Simulation summary

At the r2SCAN meta-GGA level, Mg2Pt3Cu (space group Cmmm, No. 65) shows a small-sphere absorption in water over the 400–700 nm range of 19 μm²/μm³ and a small-sphere absorption in water over the 700–1350 nm range of 5.2 μm²/μm³.
At the r2SCAN meta-GGA level, NiAl (space group C2/m) shows an average interband dielectric loss factor ε″ over the 800–2500 nm band of 26.
According to r2SCAN meta-GGA, ScMgPd4In2 (space group R-3m, No. 166) has an avg. Bader vol. (Sc) of 10.3 Å³, an avg. Bader vol. (Mg) of 5.7 Å³, an avg. Bader vol. (Pd) of 21.3 Å³ and an avg. Bader vol. (In) of 17.6 Å³.
According to r2SCAN meta-GGA, La5Pt2As (space group I4/mcm, No. 140) has an avg. Bader vol. (La) of 25.1 Å³, an avg. Bader vol. (Pt) of 32.1 Å³ and an avg. Bader vol. (As) of 35.6 Å³.
At the r2SCAN+rVV10 level, CeAcN2I (space group P21/m, No. 11) shows an E_f of -1.74 eV per atom.
According to r2SCAN+U, GdYCr2O8 (space group I-4m2, No. 119) has a N_V (300 K) of 1.5e+20 cm^-3, an energy separation to the next valence band of the same spin of 0.05 eV and a magnitude of the VBM offset between spin channels of 2.19 eV.
At the r2SCAN meta-GGA level, AgIrO4 (space group P-1, No. 2) shows an electronic density of states N(E_F) with SO coupling of 0.32 per eV per atom.
At the r2SCAN meta-GGA level, Fe2IrSi (space group P4mm, No. 99) shows a 3d orbital population per Fe atom (occupied states) of 6.8, a centre of gravity of the occupied Fe 3d states with respect to the Fermi energy of -2.82 eV, a 5d orbital population per Ir atom (occupied states) of 8.1, a centre of gravity of the occupied Ir 5d states with respect to the Fermi energy of -3.94 eV, a 3p orbital population per Si atom (occupied states) of 2.9 and a centre of gravity of the occupied Si 3p states with respect to the Fermi energy of -5.55 eV.
According to r2SCAN+rVV10, Bi2SeS2 (space group Immm, No. 71) has an electron band mass of 0.19 m₀.
At the r2SCAN meta-GGA level, SrLaMg2Rh (space group P4/mmm, No. 123) shows an imaginary dielectric function ε_2 (interband only) at 0.5 eV of 53, an imaginary dielectric function ε_2 (interband only) at 0.75 eV of 24, an imaginary dielectric function ε_2 (interband only) at 1 eV of 27, an imaginary dielectric function ε_2 (interband only) at 1.25 eV of 13, an imaginary dielectric function ε_2 (interband only) at 1.5 eV of 10 and an imaginary dielectric function ε_2 (interband only) at 2 eV of 9.6.
At the r2SCAN meta-GGA level, CsBaCrH6 (space group P3m1, No. 156) shows an electron band mass of 1.40 m₀.
According to r2SCAN + spin-orbit coupling, CsRb3O2 (space group Pn-3m) has a spin splitting of the valence band of 0.00 meV, a valence-band spin-splitting coefficient α of 0.00 eV Å, a conduction-electron spin splitting of 0.00 meV and a conduction-band spin-splitting coefficient α of 0.00 eV Å.
At the r2SCAN meta-GGA level, Ca3Y3Pd4 (space group Amm2, No. 38) shows an average net Bader charge per Ca atom of 1.19 e, an average net Bader charge per Y atom of 1.44 e and an average net Bader charge per Pd atom of -1.97 e.
At the r2SCAN+rVV10 level, Rb3InNp3S8 (space group R-3m) shows a theoretical bandgap energy of 0.00 eV.
At the r2SCAN meta-GGA level, Pd7Pt5 (space group C2/m, No. 12) shows an average net Bader charge per Pd atom of 0.09 e and an average net Bader charge per Pt atom of -0.13 e.
At the r2SCAN+rVV10 level, K3AlP2 (space group P-1, No. 2) shows an electron density-of-states effective mass of 0.35 m₀, a N_c at 300 K of 5.1e+18 cm^-3, a ΔE to next CB of 0.55 eV, a hole effective mass of 4.3 m₀, a density of states effective mass of holes of 5.7 m₀ and a N_V (300 K) of 3.4e+20 cm^-3.